Simulation summary

[BEEF-vdW] Hf2Zr2N3 in P-1, neutral Zr vacancy, 28-atom cell: near-Fermi-level density of states (DOS, window half-width ≈ 0.4 eV) = 0.351 states/eV per atom
[PBEsol] Ag3AsSe4 in P-43m, Ge substituting for As, 1 in 4: near-Fermi-level density of states (DOS, window half-width ≈ 0.4 eV) = 0.487 states/eV per atom
[PBEsol] cubic AlTa₄S₈ in F-43m, no. 216, Br at the S position (Br_S) (3-fold site), Br doping level: 12.5%: near-Fermi-level density of states (DOS, window half-width ≈ 0.4 eV) = 0.241 states/eV per atom
[SOGGA] orthorhombic CoCuLuAsP in C222₁, no. 20: near-Fermi-level density of states (DOS, window half-width ≈ 0.4 eV) = 0.383 states/eV per atom
[HSE06] monoclinic In₂Ag₆Ni₃ in C2/m, no. 12: near-Fermi-level density of states (DOS, window half-width ≈ 0.4 eV) = 0.336 states/eV per atom
[optPBE-vdW] rhombohedral In₃Te₄ in R-3m, no. 166, Sn at the In position (Sn_In) (site 1 of 2), site fraction 1/12 (remark: doubtful): near-Fermi-level density of states (DOS, window half-width ≈ 0.4 eV) = 0.291 states/eV per atom
[rev-vdW-DF2] D019 SnTi₃, Bi at the Sn position (Bi_Sn), site fraction 1/6: near-Fermi-level density of states (DOS, window half-width ≈ 0.4 eV) = 1.281 states/eV per atom
[revTPSS] hexagonal Al₃Au₂Y₃ in P-62m, no. 189, Pt at the Au position (Pt_Au), Pt doping level: 25%: near-Fermi-level density of states (DOS, window half-width ≈ 0.4 eV) = 0.649 states/eV per atom
[PBEsol] orthorhombic AuV₅ in Cmmm, no. 65, neutral antisite vanadium on the Au sublattice, supercell size: 24 atoms: near-Fermi-level density of states (DOS, window half-width ≈ 0.4 eV) = 1.074 states/eV per atom
[r2SCAN+rVV10] Cu2BiO4 in C2/c, Pb substituting for Bi, 1 in 4: near-Fermi-level density of states (DOS, window half-width ≈ 0.4 eV) = 0.320 states/eV per atom, spin polarisation of the electronic states near the Fermi level = -2.09 %, total spin magnetic moment of the cell = 0.950 μB, largest atomic spin magnetic moment = 0.530 μB
[r2SCAN+SOC] triclinic BiY₆P₂Te₃ in P-1, no. 2, neutral missing Y atom (V_Y) (next to 1 Bi, 2 P and 3 Te), supercell size: 36 atoms (remark: doubtful: the average over energy may be far from the value at the Fermi level itself, and can even change the other way): near-Fermi-level density of states (DOS, window half-width ≈ 0.4 eV) = 0.316 states/eV per atom
[r2SCAN+rVV10] trigonal Co₅Ru₇ in P3m1, no. 156, Fe at the Ru position (Fe_Ru) (site 5 of 7), Fe doping level: 4.76% (remark: not the ground state): near-Fermi-level density of states (DOS, window half-width ≈ 0.4 eV) = 0.950 states/eV per atom, spin polarisation of the electronic states near the Fermi level = -15.63 %, total spin magnetic moment of the cell = 28.18 μB, largest atomic spin magnetic moment = 2.802 μB
[optB88-vdW] trigonal IrGe₄ in P3₁21, no. 152: near-Fermi-level density of states (DOS, window half-width ≈ 0.4 eV) = 0.240 states/eV per atom
[r2SCAN+SOC] monoclinic CuCsAs in C2/m, no. 12: near-Fermi-level density of states (DOS, window half-width ≈ 0.4 eV) = 0.576 states/eV per atom
[v2-sregTM] hexagonal Pt₃Ti₂Zr₃ in P6₃/mcm, no. 193: near-Fermi-level density of states (DOS, window half-width ≈ 0.4 eV) = 1.021 states/eV per atom
[PBEsol] CaMg2Rh in Pnma: near-Fermi-level density of states (DOS, window half-width ≈ 0.4 eV) = 0.484 states/eV per atom
[HISS] monoclinic ZnRhY₆ in C2/m, no. 12, Al at the Zn position (Al_Zn), site fraction 1/4: near-Fermi-level density of states (DOS, window half-width ≈ 0.4 eV) = 0.809 states/eV per atom
[v2-sregTM] rhombohedral Cu₆Se₃SCl₄ in R3, no. 146: near-Fermi-level density of states (DOS, window half-width ≈ 0.4 eV) = 0.856 states/eV per atom
[HISS] monoclinic Cu₁₁CdAs₄S₁₂Se₄ in Cm, no. 8: near-Fermi-level density of states (DOS, window half-width ≈ 0.4 eV) = 0.144 states/eV per atom
[AM05] hexagonal Ga₃Nb₃Ti₇Sb₃ in P-62m, no. 189, neutral missing Ti atom (V_Ti) (8-fold site), supercell size: 32 atoms: near-Fermi-level density of states (DOS, window half-width ≈ 0.4 eV) = 0.915 states/eV per atom
[mBEEF] Cr4Ga in I4/m, V substituting for Cr, 8.33% V (remark: doubtful: the average over energy may be far from the value at the Fermi level itself, and can even change the other way): near-Fermi-level density of states (DOS, window half-width ≈ 0.4 eV) = 0.685 states/eV per atom
[PBEsol] orthorhombic BiRh₆Mg₅ in Cmmm, no. 65: near-Fermi-level density of states (DOS, window half-width ≈ 0.4 eV) = 0.398 states/eV per atom, Hill shear modulus = 74.00 GPa, Hill-averaged Young's modulus = 188.0 GPa, Voigt-Reuss-Hill Poisson ratio ν_VRH = 0.270, speed of sound (longitudinal, polycrystalline) = 5.213 km/s, shear sound speed (polycrystalline) = 2.926 km/s
[AM05] monoclinic Bi₂AgCu₃O₆ in P2₁/c, no. 14: near-Fermi-level density of states (DOS, window half-width ≈ 0.4 eV) = 0.424 states/eV per atom
[r2SCAN+SOC] orthorhombic Ag₂BaSb₂ in Cmme, no. 67, Ca at the Ba position (Ca_Ba), site fraction 1/6: near-Fermi-level density of states (DOS, window half-width ≈ 0.4 eV) = 0.276 states/eV per atom